Calculated properties

Ti2Ni9Sb [P4/mmm] by r2SCAN meta-GGA -> electrons per atom (filled shells, Ti 3d) 2.9, band centre from the Fermi level (filled shells, Ti 3d) -3.00 eV, electrons per atom (filled shells, Ni 3d) 8.9, band centre from the Fermi level (filled shells, Ni 3d) -2.29 eV, electrons per atom (filled shells, Sb 5s) 1.6, band centre from the Fermi level (filled shells, Sb 5s) -11.15 eV
alpha-Ga4GeO8 by r2SCAN shifted to the HSE06 gap -> refractive index at long wavelengths 1.83, electronic permittivity 3.35, refractive index at 589 nm 1.86, birefringence at long wavelengths 0.044, birefringence at 589 nm 0.043, Abbe number 47
WFeRh2 [I4/mmm] by r2SCAN meta-GGA -> permittivity at 633 nm (ε1) 9.4, permittivity at 633 nm (ε2) 40
K2Cu(CO3)2 [Fdd2] by HSE06 hybrid DFT -> theoretical least direct gap 4.06 eV